With r²SCAN, we obtain for V5Mo4Zn (space group #123) a (ρλ)_max (worst transport axis) of 26.4 ×10⁻¹⁶ Ω m². Calculations on La2Rh3AuGe4 (space group #115) with r²SCAN yield a (ρλ)_max (worst transport axis) of 39.6 ×10⁻¹⁶ Ω m². With r²SCAN, we obtain for Sr2ZnAl3 (space group #25) a (ρλ)_max (worst transport axis) of 33.6 ×10⁻¹⁶ Ω m². Calculations on La2PdPt4Ga3 (space group P-4m2) with r²SCAN yield a (ρλ)_max (worst transport axis) of 31.1 ×10⁻¹⁶ Ω m². With r²SCAN, we obtain for SrPdCuZn2 (space group #44) a (ρλ)_max (worst transport axis) of 18.1 ×10⁻¹⁶ Ω m². Calculations on Mg5PdAg4 (space group P4/mmm) with r²SCAN yield a (ρλ)_max (worst transport axis) of 11.0 ×10⁻¹⁶ Ω m². Calculations on CuAg2Zn3 (space group #65) with r²SCAN yield a (ρλ)_max (worst transport axis) of 12.2 ×10⁻¹⁶ Ω m². Calculations on NdNi2Sb2 (space group #139) with r²SCAN yield a (ρλ)_max (worst transport axis) of 18.7 ×10⁻¹⁶ Ω m². Calculations on CaScAu4Zn2 (space group #166) with r²SCAN yield a (ρλ)_max (worst transport axis) of 22.6 ×10⁻¹⁶ Ω m². Calculations on Y2In (space group #189) with r²SCAN yield a (ρλ)_max (worst transport axis) of 116 ×10⁻¹⁶ Ω m² and a spin polarisation of the current of 30 %. With r²SCAN, we obtain for SrMgSn3 (space group I-4m2) a (ρλ)_max (worst transport axis) of 36.2 ×10⁻¹⁶ Ω m². Calculations on La2ZrPt3Si4 (space group P-4m2) with r²SCAN yield a (ρλ)_max (worst transport axis) of 113 ×10⁻¹⁶ Ω m². Calculations on Cr2CoRh (space group #47) with r²SCAN yield a (ρλ)_max (worst transport axis) of 15.5 ×10⁻¹⁶ Ω m². With r²SCAN+rVV10, we obtain for Y8SnAs3Te4 (space group #166) a (ρλ)_max (worst transport axis) of 31.7 ×10⁻¹⁶ Ω m². With r²SCAN, we obtain for LuMn6Ge6 (space group #191) a (ρλ)_max (worst transport axis) of 93.4 ×10⁻¹⁶ Ω m². Calculations on BiZr2O2 (space group #139) with r²SCAN yield a (ρλ)_max (worst transport axis) of 58.7 ×10⁻¹⁶ Ω m². Calculations on CaLa2Ag6 (space group #191) with r²SCAN yield a (ρλ)_max (worst transport axis) of 16.3 ×10⁻¹⁶ Ω m². With r²SCAN, we obtain for Y3Mg3AuZn2 (space group #189) a (ρλ)_max (worst transport axis) of 25.9 ×10⁻¹⁶ Ω m². Calculations on TiTa3Ru4 (space group #47) with r²SCAN yield a (ρλ)_max (worst transport axis) of 13.9 ×10⁻¹⁶ Ω m² and a spin polarisation of the current of 10 %. Calculations on SrPdBi (space group Pnma) with r²SCAN+rVV10 yield a (ρλ)_max (worst transport axis) of 33.7 ×10⁻¹⁶ Ω m². Calculations on Cr2Ni3Rh4 (space group #12) with r²SCAN yield a (ρλ)_max (worst transport axis) of 12.4 ×10⁻¹⁶ Ω m² and a spin polarisation of the current of 33 %. With r²SCAN, we obtain for Ta5VRu6 (space group #71) a (ρλ)_max (worst transport axis) of 24.8 ×10⁻¹⁶ Ω m². Calculations on Sc2Ni6C (space group #123) with r²SCAN yield a (ρλ)_max (worst transport axis) of 28.0 ×10⁻¹⁶ Ω m². Calculations on Y2FeIr4P3 (space group P-4m2) with r²SCAN yield a (ρλ)_max (worst transport axis) of 276 ×10⁻¹⁶ Ω m². With r²SCAN, we obtain for WAl2 (space group #63) a (ρλ)_max (worst transport axis) of 49.4 ×10⁻¹⁶ Ω m². Calculations on NiPt5 (space group #65) with r²SCAN yield a (ρλ)_max (worst transport axis) of 9.10 ×10⁻¹⁶ Ω m² and a spin polarisation of the current of 2 %. Calculations on SrAu6Zn (space group P4/mmm) with r²SCAN yield a (ρλ)_max (worst transport axis) of 16.3 ×10⁻¹⁶ Ω m². Calculations on Ni2Rh5Ir2 (space group #2) with r²SCAN yield a (ρλ)_max (worst transport axis) of 8.32 ×10⁻¹⁶ Ω m² and a spin polarisation of the current of -31 %. With r²SCAN, we obtain for Y3ScIn2 (space group #65) a (ρλ)_max (worst transport axis) of 35.4 ×10⁻¹⁶ Ω m². Calculations on Co3Pt2 (space group #43) with r²SCAN yield a (ρλ)_max (worst transport axis) of 18.0 ×10⁻¹⁶ Ω m² and a spin polarisation of the current of 86 %. Calculations on La5Ni4 (space group #12) with r²SCAN yield a (ρλ)_max (worst transport axis) of 25.8 ×10⁻¹⁶ Ω m². With r²SCAN, we obtain for Ti2Ni9Cu (space group #123) a (ρλ)_max (worst transport axis) of 37.5 ×10⁻¹⁶ Ω m² and a spin polarisation of the current of 3 %.